DFT results

rev-vdW-DF2 gives the reaction Ta(CH3)2Cl2* → Ta(CH3)2Cl* + Cl* on Al-terminated Al3Ta(110) (remark: this method puts whole depositions too far uphill) a ΔE<sub>r</sub> (each adsorbed species calculated separately) of 0.26 eV.
r2SCAN ΔSCF predicts that the nearest metal to an H on metal at an O vacancy holding one H (charge +1) in amorphous mixed oxide of indium, gallium and zinc in the atomic proportions 3:1:1 (remark: not checked against measurements; a learned potential made the glass; without the cell's charged background, about 0.2 eV higher per unit of positive charge; some sites include a lasting rearrangement of the glass) has an In 3d BE shift vs. the defect-free film's In mean (average of 5 In sites) of 0.11 eV, a min. ΔBE(In 3d) (5 In sites, vs. mean In BE of the defect-free film) of -0.16 eV and an In 3d core-level binding energy shift relative to the In average in the defect-free film (maximum over 5 sites where the atom is In) of 0.29 eV.
DFT (r2SCAN) gives an O atom (bonded to 3 In and 1 Zn; to 2 In and 1 Zn without the defect; 3.32 Å from the defect) at an O vacancy (charge 0; the missing O was bonded to 4 In; nearest metals In at 1.7 Å, In at 1.9 Å, In at 2.1 Å, In at 2.6 Å and Zn at 3.2 Å) in amorphous mixed oxide of indium, gallium and zinc in the atomic proportions 5:1:3 (remark: such values missed their lab check; a learned potential made the glass; it may ionize in a larger cell) a C_Q(¹⁷O) of -2.70 MHz and an electric-field-gradient (EFG) asymmetry η of 0.61.
r2SCAN+rVV10 gives Au(100) slab, initially bare, with Br surface coverage of 17.8 atoms per square nanometre (1.34 nm² surface cell) (remark: a rebuilt layer, which a real surface needn't reach; from a provisional projection) a ⟨ICOHP⟩ of intact Au–Au back bonds prior to surface modification (lifted surface Au bearing 4 added Br) of -0.83 eV and a bond-averaged ICOHP of the back bonds to Au left intact by the modification (modified surface, outwardly displaced surface Au bound to 4 added Br) of -0.21 eV.
RPBE gives interstitial N at the coincidence interface of Si-terminated CoSi2(111) with Si-terminated 3C-SiC(111) (one solute atom per 1.10 nm², matched at 9:13 surface cells, rotated by 13.9°, SiC strained by 1.5% and 1.5%) (remark: not checked against measurements; an idealized interface, with no sites tried inside the SiC) an interstitial segregation energy from bulk CoSi<sub>2</sub> at the lowest-energy segregation site (negative if exothermic) of -1.97 eV.
PBE0-D3(BJ) on r2SCAN+rVV10 geometries predicts that one Xe atom in densified non-crystalline SiO<sub>2</sub> (one amorphous cell, at its Si8O8 ring bottleneck, nearest atom 1.69 Å from the center in the gas-free matrix, minimum penetrant–matrix distance Xe–O 2.70 Å) (remark: not checked against measurements; the glass is a bond-switching model) has a gas permeation barrier, taken as the maximum insertion energy along the easiest path through the glass with respect to the free gas of 3.96 eV and an E<sub>a</sub> for diffusion (highest transition state on the easiest route through the glass vs. the most stable site) of 3.88 eV.
HSE06 on r2SCAN+rVV10 geometries predicts that an isolated slab with 8 metal-atom layers built from bulk ferroelectric Pca21 ZrO<sub>2</sub> in the (101) orientation (polar axis along c, clean surfaces) (remark: not checked against measurements) has a parent-crystal ΔE vs. bulk monoclinic (P21/c) of 62.7 meV per cation.
rev-vdW-DF2//r2SCAN+rVV10 predicts that Al(iBu)3 adsorbed on hydroxylated α-Al2O3(0001), with 15.3 bridging OH per nm² (undissociated, 0.73 molecules/nm²) (remark: not checked against measurements) has a binding energy to the surface (negative if bound) of -1.59 eV.
ωB97M-V//ωB97X-D3(BJ) predicts that the gas-phase dissociation P(tBu)⁻ → P⁻ + tBu (remark: not checked against measurements) has a fragmentation energy at 0 K of 2.52 eV.
HISS predicts that a substitutional nitrogen impurity (N_O) in an amorphous oxide of In and Zn in the atomic ratio 1:2 (site average, E<sub>F</sub> at the conduction-band edge, referenced to ½N<sub>2</sub> and ½O<sub>2</sub>) (remark: a learned potential made the glass; not checked against measurements, and a related check on crystals missed; a single hole may be bound too weakly) has a defect formation energy E^f[X^q] for q = 0 of 4.80 eV.
r2SCAN on r2SCAN+rVV10 geometries predicts that a surface Ru atom (bonded to 9 Ru, and to W of the adsorbate; 0.1 Å above the adsorbate-free surface's top heavy atom) beside reacted WCl5 (split into Cl3W (on Ru) and 2 × Cl (on Ru)) on adsorbate-free Ru(0001) (adsorbate coverage of 0.99 per nm²) (remark: other products may be lower) has a Bader charge on Ru in the ground state of -0.16 e and a Ru Bader charge (core-hole state, incl. hole charge) of -0.46 e.
r2SCAN + transition-state theory with r2SCAN vibrations predicts that the Ni self-interstitial (Ni<sub>i</sub>) in Ni<sub>2</sub>Si (dinickel silicide) (space group Pnma) (remark: this method missed its lab check on diffusion in compounds) has a log10 D<sub>d</sub> ∥ c (defect diffusivity in cm²/s, T = 300 °C) of -4.8.